Calculated properties

Q: What does r2SCAN meta-GGA give for tetragonal Al6CoLa [P4/mmm] (on the lattice of LaCoGa6)?
A: The density of states within about 0.2 eV of the Fermi level is 0.387 states/eV per atom, the shear modulus (Hill average) is 59.19 GPa, the Young's modulus (Hill average) is 149.4 GPa, the elastic constant C11 is 187.0 GPa, the elastic constant C12 is 45.12 GPa and the elastic constant C13 is 68.76 GPa.

Q: What does MACE-MPA-0 (machine-learned potential) give for tetragonal BrO4Y3 [P4/mmm]?
A: The lowest optical phonon at the zone centre (negative if imaginary) is -37.28 cm⁻¹.

Task: estimate the DFT-LDA result for monoclinic Ba2OPSbZn2 [Cm].
Answer: hole mass (harmonic mean over directions) 0.232 m_e

Task: estimate the HSE12 result for PtIn3 [I4/mmm].
Answer: density of states within about 0.2 eV of the Fermi level 0.338 states/eV per atom and mean Fermi velocity 12.11 10⁵ m/s

Task: estimate the HSE06 hybrid DFT result for orthorhombic Co6IrTi5 [Cmmm].
Answer: density of states within about 0.4 eV of the Fermi level 0.434 states/eV per atom

Task: estimate the PET-MAD-S 1.6 (machine-learned potential) result for hexagonal Al6CuLa6Si4Zn [P-62m].
Answer: lowest optical phonon at the zone centre (negative if imaginary) 65.67 cm⁻¹

Task: estimate the r2SCAN+D3(BJ) result for trigonal SSe3Te2Zr3 [P3m1] (+2.4% biaxial strain in the (0001) plane).
Answer: lattice constant a 3.913 Å, lattice constant c 18.80 Å, density 5.316 g/cm³, mean distance to the nearest neighbour 2.725 Å, shortest distance from S to its first shell of neighbours 2.603 Å and longest distance from S to its first shell of neighbours 2.603 Å

Q: What does vdW-DF2 give for monoclinic HfS3SeSn [Pm] (remark: doubtful: this method may have relaxed the cell to another structure than the given one)?
A: The bulk modulus is 22 GPa.

Task: estimate the mBEEF result for tetragonal AsSbU [P4/nmm].
Answer: magnetic moment 0.00 μB per atom

Task: estimate the DFT (PBEsol) result for orthorhombic Ba4Cu [Fdd2].
Answer: formation energy 0.03 eV per atom

Task: estimate the PET-OMat-S (machine-learned potential) result for PtNi7 [Cmmm].
Answer: formation energy -0.03 eV per atom

Q: What does DFT (PBEsol) give for Hg2Zn5S7 [I-4m2]?
A: The hole mass (harmonic mean over directions) is 0.344 m_e.

Q: What does rSCAN give for tetragonal Br7CuRb2 [I4/mmm]?
A: The calculated band gap is 0.59 eV.

Q: What does DFT (PBEsol) give for cubic MnS4Y2 [Fd-3m] (+3% uniaxial strain along [001])?
A: The magnetic moment is 0.71 μB per atom.

Q: What does r2SCAN meta-GGA give for A15 PbV3 [Pm-3n]?
A: The lowest optical phonon at the zone centre (negative if imaginary) is 66.70 cm⁻¹.

Task: estimate the DFT-LDA result for TiIr2 [Cmmm].
Answer: density of states within about 0.2 eV of the Fermi level 0.614 states/eV per atom

Task: estimate the SCAN0 result for cubic neon [Im-3m] (at 2 GPa).
Answer: calculated band gap 16.55 eV
In experiments on Ne (solid, Fm-3m) at ambient pressure, the band gap is 21.4 eV (single crystal).

Q: What does DFT (PBEsol) give for orthorhombic Ge3PtS4 [Pmmm]?
A: The volume is 17.6 Å³ per atom.

Q: What does r2SCAN+rVV10 give for monoclinic Al5As2GaP4 [Cm] (-1% biaxial strain in the (001) plane)?
A: The electron effective mass is 0.40 electron masses.

Q: What does r2SCAN meta-GGA give for orthorhombic Co5Ni [Cmmm]?
A: The magnetic moment is 1.68 μB per atom.

Q: What does PET-OMAD-S (machine-learned potential) give for monoclinic ordered Hf2.5Ti0.5Rh4In [P2/m]?
A: The volume is 16.5 Å³ per atom.

Task: estimate the rVV10 result for triclinic C15H15N3O2 [P-1] (at 4 GPa).
Answer: longest distance from H to its first shell of neighbours 1.100 Å and change in volume -15.19 %

Task: estimate the mTASK result for La4Cu4As3P [Imm2] (at 1.5 GPa).
Answer: calculated band gap 0.00 eV

Task: estimate the PET-OMat-S (machine-learned potential) result for trigonal HfMo2N4Nb [P-3m1] (P-3m1 order with 33% unlike pairs).
Answer: transverse speed of sound in a polycrystal 3.731 km/s and elastic Debye temperature 563.5 K

Q: What does HSE06+D3(BJ) give for monoclinic C10F8 [P2_1/c] (at 1.5 GPa) (remark: without LO-TO splitting)?
A: The highest zone-center phonon is 1735 cm⁻¹.

Task: estimate the PET-OMat-S+D3(BJ) (machine-learned potential) result for rhombohedral Cd5Mg2S6Se [R3m].
Answer: lowest optical phonon at the zone centre (negative if imaginary) 22.85 cm⁻¹

Task: estimate the DD-r2SCANH result for monoclinic C3H9ISn [P2_1/m] (at 4.5 GPa) (remark: doubtful: the cells may differ in a second way, such as a distortion that only some of them made, so their differences needn't come from the stated change).
Answer: calculated smallest direct gap 5.589 eV

Q: What does N12 give for cubic AgHfZn2 [Fm-3m]?
A: The density of states within about 0.2 eV of the Fermi level is 0.476 states/eV per atom, the mean Fermi velocity is 5.133 10⁵ m/s, the shear modulus (Hill average) is 41.85 GPa, the Young's modulus (Hill average) is 111.6 GPa, the elastic constant C11 is 148.3 GPa and the elastic constant C12 is 93.76 GPa.

Task: estimate the r2SCAN+rVV10 result for cubic AlMoNiTa [F-43m].
Answer: formation energy -0.17 eV per atom

Task: estimate the MACE-MPA-0 (machine-learned potential) result for tetragonal Al4La2NOSi4 [P4/mmm] (remark: doubtful: it relaxed to a cell whose proportions differ from the given one's by over 8%).
Answer: formation energy -0.67 eV per atom

Q: What does PET-OMat-S (machine-learned potential) give for cubic CoGeIrMo [F-43m]?
A: The shear modulus (Hill average) is 56.55 GPa, the Young's modulus (Hill average) is 157.2 GPa, the elastic constant C11 is 273.6 GPa, the elastic constant C12 is 221.2 GPa, the elastic constant C44 is 93.98 GPa and the Poisson's ratio (Hill average) is 0.390.

Q: What does SCC-DFTB+LJ (tight binding) give for C22H12S4 [P-1] (at 4 GPa)?
A: The electron effective mass is 2.85 electron masses.